crystal  symmetry  method  result
BaAgC2O6  C2/c, monoclinic  r²SCAN  electron effective mass along a 1.7 m_e; conduction-band effective mass normal to the (001) plane 9.8 m_e; electron m* (∥ b) 26 m_e
LiPaPN  P4/nmm  r²SCAN  m_e* (∥ ab) 0.54 m_e; effective electron mass in the c direction 25 m_e
C22H16N2O2  P-1  r2SCAN+rVV10  electron m* at 21° relative to [1−10] 1.8 m_e; electron m* at 7° relative to [110] 2.7 m_e; electron effective mass in a direction tilted 2 degrees from the perpendicular to the ab plane 20 m_e
Ag5LiF8  C2, monoclinic  r²SCAN  m_e* (18° from [001]) 5.1 m_e; electron m* (∥ b) 14 m_e; m_e* at 18° from the (100) plane normal 15 m_e
UMn2Tl3Se6  C2/m, monoclinic  r2SCAN+rVV10  electron m* at 11° relative to [10−1] 0.62 m_e; electron m* at 21° relative to [101] 2.2 m_e; electron m* (∥ b) 2.7 m_e
K2MgF4  I4/mmm  r²SCAN  m_e* (∥ ab) 0.56 m_e; effective electron mass in the c direction 0.62 m_e
Mg5CaP4  P-3m1, trigonal  r²SCAN  m_e* (∥ ab) 0.33 m_e; effective electron mass in the c direction 15 m_e
NaTl2InBr4  P2/m  r2SCAN+rVV10  electron m* (∥ b) 0.30 m_e; [101]-direction electron mass 0.32 m_e; [10−1]-direction electron mass 0.49 m_e
CsHg3Br7  C2/m  r2SCAN+rVV10  electron m* at 15° relative to [10−1] 0.23 m_e; electron m* (∥ b) 0.61 m_e; electron m* at 2° relative to [101] 0.88 m_e
eldfellite-type NaVS2O8  -  r2SCAN+U  electron m* (∥ b) 6.9 m_e; electron effective mass along a 26 m_e
Sn3PuNa2Se6  C2/m, monoclinic  r2SCAN+rVV10  electron m* (∥ b) 2.2 m_e; m_e* at 2° from the (100) plane normal 4.9 m_e; m_e* (2° from [001]) 13 m_e
Ba3NI3  C2/m  r2SCAN+rVV10  m_e* (12° from [100]) 0.33 m_e; electron effective mass in a direction tilted 12 degrees from the perpendicular to the ab plane 0.40 m_e; electron m* (∥ b) 0.47 m_e
CuF2  Pbcn, orthorhombic  r²SCAN  electron m* (∥ b) 1.9 m_e; electron effective mass along a 20 m_e; effective electron mass in the c direction 26 m_e
CdBaOTe  P63mc, hexagonal  r2SCAN+rVV10  m_e* (∥ ab) 0.20 m_e; effective electron mass in the c direction 0.31 m_e
Al3TlK2F12  R-3m, rhombohedral  r²SCAN  m_e* (∥ ab) 1.6 m_e; effective electron mass in the c direction 2.8 m_e
HfTl2O3  P21/m, monoclinic  r2SCAN+rVV10  electron m* (∥ b) 0.14 m_e; m_e* (5° from [001]) 0.46 m_e; m_e* at 5° from the (100) plane normal 1.2 m_e
ScCs3F6  P4/mnc, tetragonal  r²SCAN  m_e* (∥ ab) 0.46 m_e; effective electron mass in the c direction 0.55 m_e
C2S7Cl6  P-1  r2SCAN+rVV10  electron m* at 17° relative to [1−10] 1.6 m_e; electron m* at 18° relative to [110] 4.6 m_e; conduction-band effective mass normal to the (001) plane 29 m_e
Au6K4S5  P-62c, hexagonal  r2SCAN+rVV10  m_e* (∥ ab) 0.46 m_e; effective electron mass in the c direction 0.20 m_e
La4Rh4O11  Pm  r²SCAN  electron m* (∥ b) 0.094 m_e; m_e* (2° from [001]) 21 m_e; m_e* at 2° from the (100) plane normal 27 m_e
C8H16Cl3N4S2Sb  P-1  r2SCAN+rVV10  m_e* (3° from [100]) 3.0 m_e; electron effective mass at 15° from the b axis 8.4 m_e; electron effective mass in a direction tilted 5 degrees from the perpendicular to the ab plane 25 m_e
HgCsCl3  P32, trigonal  r2SCAN+rVV10  m_e* (∥ ab) 0.45 m_e; effective electron mass in the c direction 0.49 m_e
C12H20N14Ni  P-1, triclinic  r2SCAN+rVV10  effective electron mass at 11° to the b* axis 0.97 m_e; m_e* (13° from [100]) 2.4 m_e; electron m* at 23° relative to [101] 4.6 m_e
Zn3PrP3  P63/mmc, hexagonal  r²SCAN  m_e* (∥ ab) 0.38 m_e; effective electron mass in the c direction 0.68 m_e